| Crystal | Symmetry | System | Method | Volume [Å³/atom] |
|---|---|---|---|---|
| Al2 Co1 Ni1 | Cmmm, No. 65 | biaxially strained by -0.5% in the (001) plane | PBEsol | 11 |
| Ag1 Li1 P2 Y1 | Pmmm, No. 47 | uniaxial strain ε = -1% along [010] | PBEsol | 17 |